Hf<sub>2</sub>Nb<sub>2</sub>C<sub>3</sub> (hafnium niobium carbide) (space group C2/m, no. 12) by r2SCAN meta-GGA → bulk modulus 217 GPa
Sn<sub>2</sub>O<sub>3</sub> (tin oxide) (space group R-3, no. 148) by r2SCAN+rVV10 → bulk modulus 40 GPa
antifluorite Li<sub>2</sub>Se by r2SCAN meta-GGA → bulk modulus 35 GPa
fresnoite-type Ba<sub>2</sub>VSi<sub>2</sub>O<sub>8</sub> by r2SCAN+U → bulk modulus 90 GPa
In<sub>5</sub>SnSb<sub>3</sub>Te (space group P1, no. 1) by r2SCAN+rVV10 → bulk modulus 43 GPa
Sc-In-Al compound Sc<sub>4</sub>In<sub>3</sub>Al (space group P4/mmm, no. 123) by DFT-LDA → bulk modulus 83 GPa
Pt-Cd-Bi compound PtCdBi (space group F-43m, no. 216) by r2SCAN+rVV10 → bulk modulus 102 GPa
AgSbSe (space group Pnma) by r2SCAN+rVV10 → bulk modulus 47 GPa
Li2SrAg2Sb2 (space group R-3m) by r2SCAN meta-GGA → bulk modulus 41 GPa
Sc3Se4 (space group R-3m) by r2SCAN meta-GGA → bulk modulus 32 GPa
GaVO<sub>4</sub> (gallium vanadium oxide) (space group Cmcm, no. 63) by r2SCAN+U → bulk modulus 112 GPa
Mg<sub>2</sub>GeSiN<sub>4</sub> (space group Pc, no. 7) by r2SCAN+rVV10 → bulk modulus 176 GPa